{"formula": "dissociation of adsorbed AlH(CH₃)₂ into adsorbed AlH(CH₃) and CH₃ on the Al/Ir-terminated IrAl(110) surface bearing 7.8 Cl atoms per nm²", "case": "A = 1.02 nm²", "xc": "r2SCAN+rVV10//rev-vdW-DF2", "remark": "the same calculation in rev-vdW-DF2 missed its lab check on clean surfaces' barriers; the saddle has no imaginary mode on a rigid slab; the surface itself rearranges; the layer rearranges into a higher form than its reference, and a lower one may exist; the barrier may be too low, as DFT didn't follow the whole path; it binds differently on the clean surface", "E_TS(covered) − E_TS(clean), both relative to the gas phase [eV]": 1.43}